Simulation summary

crystal	symmetry	system	theory	remark	result
clean AlN(10-10) slab	-	surface Al atom (bonded to 3 N; 0.2 Å below the surface's top heavy atom; one of 6 alike)	r²SCAN+rVV10	-	shortest Al-N bond distance 1.76 Å; distance from Al to its farthest bonded N neighbor 1.83 Å
alpha-quartz SiO2	P3221	N on O's site next to N on O's site, charge -1, spin 1/2, about C1 symmetry, nucleus: Si with 3 O at 1.63 Å and 1 N at 1.67 Å, 1.67 Å from the atom with the most spin	DD-PBE0 on HSE06 geometries	HSE06, which gave the structure, may spread the hole too far	atomic spin population (Voronoi partitioning) 0.014 electrons
La<sub>2</sub>Ni<sub>2</sub>Zn	Immm	r²SCAN geometry, a < b < c setting	r²SCAN+SOC + Boltzmann transport with a constant mean free path	the same calculation in r2SCAN missed its lab check; a component's sign depends on the scattering that is assumed	low-field Hall coefficient R<sub>0</sub> for H ∥ a at T = 295 K -3.49 ×10⁻¹⁰ m³/C; ordinary R<sub>H</sub> (B ∥ b, B → 0, 295 K) 3.64 ×10⁻¹⁰ m³/C; initial slope dρ_H/dB of the ordinary Hall resistivity at 295 K for B ∥ c (negative if electron-like) 1.31 ×10⁻¹⁰ m³/C; orientation-averaged normal Hall coefficient at 295 K (low field, negative for n-type conduction) 0.488 ×10⁻¹⁰ m³/C
gas-phase reaction GeMe3(OtBu) → GeMe2(OtBu) + Me	-	-	ωB97M(2)//PBE0-D3(BJ)	-	bond dissociation enthalpy at 298 K 338.2 kJ mol⁻¹